Simulation summary

orthorhombic Bi<sub>2</sub>SiO<sub>5</sub> [Cmc2<sub>1</sub>]
functional: BSE on r2SCAN
linear dichroism of the O K edge: 2.11 Mb
depth of the O K edge's first peak under the conduction band by the Bethe-Salpeter equation: -0.4 eV

Hf(CN<sub>2</sub>)<sub>2</sub> [Pbcn]
functional: evGW0 from r2SCAN
least direct gap by evGW0: 4.93 eV

Sr2NiWO6 [I4/m]
functional: r2SCAN+U
density: 6.94 g/cm³
energy above competing phases: -33 meV/atom
experimental value: Sr2NiWO6 (tetragonal double perovskite, I4/m): density = 6.97 g/cm³ (powder, nanostructure, 292 K, X-ray density, nanocrystalline, 49 nm crystallites, XRD Rietveld refinement)

Nb<sub>2</sub>Mn<sub>3</sub>Ni [P6<sub>3</sub>/mmc]
functional: r2SCAN
shear modulus: 94 GPa
Young's modulus: 228 GPa